When ZrCl4 on a fluorinated bixbyite In2O3(111) slab with 10.1 surface F per nm² (non-dissociative adsorption, θ = 0.56 nm⁻²) is calculated with RPBE-D3//r²SCAN+rVV10 (remark: not checked against measurements; one of several forms of this termination; a bond of the surface opens), the energy of adsorption, negative when adsorption is favorable is -1.41 eV.
When H2* on Rh(100) is calculated with r²SCAN+rVV10//rev-vdW-DF2 (remark: the same calculation in rev-vdW-DF2 missed its lab check; some starts fell apart, so it may be short-lived), the Ead (negative = bound) is -0.08 eV.
We ran optB88-vdW//rev-vdW-DF2 on PH3 adsorbed on the (10-11) facet of Ni2Al3 with Al as the terminating layer (remark: the same calculation in rev-vdW-DF2 missed its lab check) and found that its Ead (negative = bound) is -0.74 eV.
We ran r²SCAN+rVV10//rev-vdW-DF2 on CH3(ads) on (Al,Ni)-terminated NiAl(110) with CH2CHCH2(ads) already present at 3.2 nm⁻² (A = 0.94 nm²) (remark: the same calculation in rev-vdW-DF2 missed its lab check on clean surfaces) and found that its Ead (negative = bound) is -1.63 eV and its change in adsorbate binding energy from the clean surface (positive = weakened, negative = strengthened) is 0.06 eV.
When hexafluorobutadiene adsorbed on amorphous HfO2 with 6.7 F per nm² (non-dissociative adsorption, θ = 0.84 nm⁻²) is calculated with HSE06-D3//r²SCAN+rVV10 (remark: not checked against measurements; one small patch, and a learned potential made the glass; the surface is metastable, as it has a lower form), the energy of adsorption, negative when adsorption is favorable is -0.74 eV.
When RuCp2 adsorbed on AlN(10-10), with one NH2 on each top Al and one H on each top N (non-dissociative adsorption, θ = 1.08 nm⁻²) is calculated with rev-vdW-DF2//r²SCAN+rVV10 (remark: not checked against measurements), the energy of adsorption, negative when adsorption is favorable is -0.48 eV.
When WO2Cl2_ad on the Si termination of tetragonal WSi2(112) already bearing O adatoms at an areal density of 12.9 nm⁻² (A = 1.24 nm²) is calculated with optB88-vdW//rev-vdW-DF2 (remark: the same calculation in rev-vdW-DF2 missed its lab check on clean surfaces; the surface itself rearranges; an adsorbed state may be short-lived; it may split as it lands; may include a further rebuilding of the surface), the Ead (negative = bound) is -1.25 eV.
When HCl adsorbed on Al-terminated γ-TiAl(110) precovered with 11.0 Cl per nm² (1.37 nm² cell) is calculated with optB88-vdW//rev-vdW-DF2 (remark: the same calculation in rev-vdW-DF2 missed its lab check on clean surfaces; the surface itself rearranges; the layer rearranges into a lower form than its reference; may include a further rebuilding of the surface; the layer is metastable), the Ead (negative = bound) is -0.22 eV and the change in adsorbate binding energy from the clean surface (positive = weakened, negative = strengthened) is 0.06 eV.
We ran rev-vdW-DF2//r²SCAN+rVV10 on PH3 adsorbed on bare tetragonal SrTiO3(001), SrO-ended (coverage 0.83 per nm², intact) (remark: not checked against measurements; the real surface's reconstruction is left out) and found that its energy of adsorption, negative when adsorption is favorable is -0.35 eV.
When Co(Me-amd)2 adsorbed on Si-terminated CoSi2(111) precovered with 5.4 CH3 per nm² (1.49 nm² cell, Me-amd: N,N'-dimethylacetamidinate) is calculated with rev-vdW-DF2 (remark: this method missed its lab check on clean surfaces; the surface itself rearranges; an adsorbed state may be short-lived), the Ead (negative = bound) is -2.83 eV and the change in adsorbate binding energy from the clean surface (positive = weakened, negative = strengthened) is 1.27 eV.
We ran r²SCAN+rVV10//rev-vdW-DF2 on CH3CHO/RuAl(110) with mixed Al/Ru termination (remark: the same calculation in rev-vdW-DF2 missed its lab check; the slab's lower magnetic state isn't used) and found that its Ead (negative = bound) is -1.81 eV and its formation energy (gas-phase references: CH4, H2O, H2) is 1.06 eV.
When HCOOH adsorbed on the MeCp-precovered Ru(0001) surface (1.9 MeCp/nm²) (A = 1.59 nm²) is calculated with rev-vdW-DF2 (remark: this method missed its lab check on clean surfaces), the Ead (negative = bound) is -0.81 eV.
When atomic Cl adsorbed on Al/Co-terminated CoAl(110) precovered with 3.3 CH3CH(CH2)CH3 per nm² (A = 0.91 nm²) is calculated with r²SCAN+rVV10//rev-vdW-DF2 (remark: the same calculation in rev-vdW-DF2 missed its lab check on clean surfaces; the slab's lower magnetic state isn't used), the Ead (negative = bound) is -4.15 eV and the change in adsorbate binding energy from the clean surface (positive = weakened, negative = strengthened) is -0.16 eV.
When MoOCl4_ad on the Si termination of tetragonal MoSi2(112) already bearing Cl adatoms at an areal density of 6.5 nm⁻² (A = 1.24 nm²) is calculated with RPBE//rev-vdW-DF2 (remark: the same calculation in rev-vdW-DF2 missed its lab check on clean surfaces; the surface itself rearranges; the layer rearranges into a higher form than its reference, and a lower one may exist; an adsorbed state may be short-lived; may include a further rebuilding of the surface), the Ead (negative = bound) is 0.28 eV.
We ran r²SCAN+rVV10 on pyridine adsorbed on bare tetragonal W2N(001), of the β-Mo2N type (non-dissociative adsorption, θ = 0.68 nm⁻²) (remark: this method missed its lab check; the surface is metastable, as it has a lower form) and found that its energy of adsorption, negative when adsorption is favorable is -3.91 eV.
When Mo((CH3)3CN)2Cl2 adsorbed on Mo(110) precovered with 11.4 Si per nm² (1.75 nm² cell) is calculated with optB88-vdW//rev-vdW-DF2 (remark: the same calculation in rev-vdW-DF2 missed its lab check on clean surfaces; the surface itself rearranges; an adsorbed state may be short-lived), the Ead (negative = bound) is -2.55 eV.